RPBE//r2SCAN+rVV10 run on a-SiO2 at a surface coverage of 4.1 OH/nm², reaction (O)2Si(OEt)2* + H2O → (O)2Si(OH)(OEt)* + EtOH (co-reactant's ligand exchange; following O-H* + Si(OEt)4 → O-Si(OEt)3* + EtOH and then O-H* + O-Si(OEt)3* → (O)2Si(OEt)2* + EtOH; the grafted Si is bonded to two O of the surface), 1.45 nm² cell (remark: not checked against measurements; one patch of a glass that a learned potential made) finished: adsorption energy E_ads of the reactant (negative = exothermic) = -0.18 eV, overall reaction energy ΔE (isolated reactants → isolated products) = 0.01 eV, energy of the separated products relative to the separated reactants for the best site identified = -0.19 eV, reaction energy ΔE from non-interacting reactants to adsorbed products, desorption not included = -0.22 eV, ΔE for desorption of the volatile product = 0.23 eV
r2SCAN+rVV10 run on clean InN(11-20), reaction Mg(C5H5)2(g) → MgC5H5* + C5H5* (dissociative adsorption; MgC5H5 goes to the N atom and C5H5 to the In atom) at two top atoms that face each other across a trough (bare In and bare N), 1.40 nm² cell (remark: not checked against measurements) finished: E_ads before reaction (negative = bound) = -2.08 eV, ΔE_rxn from the separated reactants to the product = -0.84 eV
RPBE//r2SCAN+rVV10 run on OH-terminated amorphous Al2O3 (7.2 OH/nm²), reaction O-H* + SiH3(NiPr2) → O-SiH3* + HNiPr2 (first ligand exchange), 1.11 nm² cell (remark: not checked against measurements; one patch of a glass that a learned potential made) finished: E_ads before reaction (negative = bound) = 0.37 eV, reaction energy ΔE, separated reactants → separated products = -0.62 eV, ΔE_rxn from the separated reactants to the separated products, at the most favourable site found = -0.72 eV, product-complex energy relative to the separated reactants (products adsorbed, not yet desorbed) = 0.21 eV, energy cost of desorbing the gaseous product from the surface = -0.83 eV
r2SCAN+rVV10 run on Si(100)-(2×1) with a monolayer of hydrogen (one H on every dimerized Si), reaction Si-H* + AlMe2Cl → Si-Me* + AlHMeCl (ligand's swap with surface hydrogen), 1.18 nm² cell (remark: not checked against measurements) finished: adsorption energy E_ads of the reactant (negative = exothermic) = -0.59 eV, overall reaction energy ΔE (isolated reactants → isolated products) = 0.06 eV, reaction energy ΔE from non-interacting reactants to adsorbed products, desorption not included = -0.43 eV, ΔE for desorption of the volatile product = 0.49 eV